Within HSE06, a (010)-oriented surface of Ga3AlBAs5 [Cm, monoclinic] (slab thickness = 5.8 Å) is found to have a computed band gap of 0.67 eV.
Within LDA, MgCd2Zn2Se5 [R3m, rhombohedral] is found to have a computed band gap of 0.61 eV.
A (110)-oriented surface of tantalum monoxide [Pm-3m, cubic] (slab thickness = 6.9 Å) was studied in HISS, where its computed band gap equals 0.00 eV.
Within r2SCAN, rubidium ozonide [P2_1/c, monoclinic] is found to have a computed band gap of 0.00 eV.
Within HSE06, a (11-20)-oriented surface of KInSbH [R3m, rhombohedral] (slab thickness = 13.6 Å) is found to have a computed band gap of 1.74 eV.
CuAlGe [F-43m, cubic] was studied in HSE06, where its computed band gap equals 0.00 eV.
Within HSE06, a (10-10)-oriented surface of MAX-phase Ti2GaN (slab thickness = 5.2 Å) is found to have a computed band gap of 0.00 eV.
Within LDA, SrRuAlO6 [P312, trigonal] is found to have a computed band gap of 0.00 eV.
Within PBEsol, a (11-20)-oriented surface of Hf4C2AsS [P-6m2, hexagonal] (slab thickness = 8.4 Å) is found to have a computed band gap of 0.00 eV.
MgZn2SSe2 [Cm, monoclinic] was studied in HSE06, where its computed band gap equals 2.89 eV.
Within HSE06, ordered Hg0.5Mg0.5Se [I-42d, tetragonal] is found to have a computed band gap of 1.67 eV.
Al2TaNbO8 [P2, monoclinic] was studied in PBEsol, where its computed band gap equals 3.30 eV.
Within HSEsol, a (001)-oriented surface of Y3Te2S2 [C2/m, monoclinic] (slab thickness = 14.4 Å) is found to have a computed band gap of 0.00 eV.
The (110) surface of ScTaCo2Bi2 [Pmn21] (7.7 Å film) was studied in HSE03+SOC, where its computed band gap equals 0.40 eV.
Measurements on GeTe (R3m) find an optical gap of 0.8 eV (crystalline, approximate absorption edge, probably Burstein-shifted above the true gap). germanium telluride [P4/m, tetragonal] was studied in LDA, where its computed band gap equals 0.00 eV.
Within HISS, a (110) slab of YAu2In (with a thickness of about 7 Å) is found to have a computed band gap of 0.00 eV.
Within HSE06, a (100)-oriented surface of platinum monoboride [I4/mmm, tetragonal] (slab thickness = 3.8 Å) is found to have a computed band gap of 0.00 eV.
Within HSE06+D3, a nanosheet of Sn2WMo2S10 [Cm, monoclinic] (2 ML) is found to have a computed band gap of 0.81 eV.
A (010)-oriented surface of Co4Ni [Immm, orthorhombic] (slab thickness = 5.2 Å) was studied in HSE12s, where its computed band gap equals 0.00 eV.
La5AuSn2 [Pbam, orthorhombic] was studied in r2SCAN, where its computed band gap equals 0.00 eV.
Within HSE06, Heusler TiPd2Al is found to have a computed band gap of 0.00 eV.
ordered In0.25Al0.75N [R3m, rhombohedral] was studied in HSEsol+SOC, where its computed band gap equals 2.49 eV.
Within HSE06, a (10-10)-oriented surface of Rh2Ni [P-3m1, trigonal] (slab thickness = 4.6 Å) is found to have a computed band gap of 0.00 eV.
A (010) film of YPt2In (about 9 Å thick (on the ordered crystal's own axes), with Cd for the outermost In) was studied in HISS, where its computed band gap equals 0.00 eV.